Computed values

Cs$_2$Hg$_6$S$_7$ (P4$_2$nm, tetragonal), geometry optimized at the r²SCAN+rVV10 level; G0W0 from r2SCAN; calculated energy gap 1.73 eV; vs experiment: band gap 1.63 eV (tetragonal)